Crystal; Symmetry; Case; Theory; E_strain [meV/atom]; Mean biaxial stress (tension positive) [GPa]
GaAlAsSb; R3m, no. 160; +1.6% (0001) biaxial strain; DFT (PBEsol); 4.834; 1.862
WTi4C5; R-3m, no. 166; +1% (10-10) biaxial strain; PET-OMAD-S (machine-learned potential); 3.143; 5.041